Computed values

| crystal | space group | system | functional | ρ(300 K) [μΩ-cm] |
|---|---|---|---|---|
| Ti2MoAl | P4/mmm | - | PBEsol | 26.4 |
| ZnGaYLa | F4̄3m, no. 216 | same cell size and shape as LaYGaAl | r²SCAN | 53.1 |